At the evGW0 from r2SCAN level, SrY2Se4 in Pnma shows an evGW0 direct band gap of 3.06 eV.